r2SCAN meta-GGA predicts that glassy Co–Hf–B (63 at.% Co, 17 at.% Hf and 20 at.% B) (remark: a learned potential made the glass; the density missed its lab check) has a mean coordination by solid-angle shells of 11.880 and a mean bond length by solid-angle shells of 2.509 Å.
r2SCAN+U gives Ba3NiO4 in R-3 a mean electron mass of 19.00 m_e.
r2SCAN meta-GGA gives ScPdPtAg in #47 a field gradient Vzz (Pt) of -18.7 ×10²¹ V/m² and a field gradient's asymmetry (Pt) of 0.53.
r2SCAN meta-GGA predicts that Rb6OsF12 in #148 has a field gradient Vzz (Os) of 1.47 ×10²¹ V/m² and a field gradient's asymmetry (Os) of 0.00.
HSE06 hybrid DFT predicts that Mn on the Ti site in barium pentatitanate in #14 (4e site (0.49, 0.17, 0.07)) (remark: further charges may be stable) has an emission width at 300 K (hole capture at charge -1) of 0.77 eV.
HSE06+SOC gives mobile electrons in BiIn3S6 in #11 a Seebeck coefficient at 300 K (doping 1e+21 per cm³) of -18 μV/K.
r2SCAN+rVV10 predicts that Ag3(CO3)2 in #2 has a mean electron mass of 11.00 m_e.
r2SCAN+rVV10 gives niobium(III) iodide in #15 (remark: has imaginary modes; without LO-TO splitting) a top optical phonon of 197 cm-1.